DFT results

Formula	Space group	Case	Method	Remark	Quadrupole coupling eQVzz/h of ²⁵Mg [MHz]	Net spin on the atom (in its Voronoi cell) [electrons]
MgO	Fm-3m	Ga on Mg's site next to interstitial H, charge -1, spin 1/2, about C3v symmetry, nucleus: Mg with 6 O at 2.01 to 2.12 Å, 4.29 Å from the atom with the most spin, mean of 3 alike	r²SCAN on HSE06 geometries	this charge is never the stable one	-4.92	0.010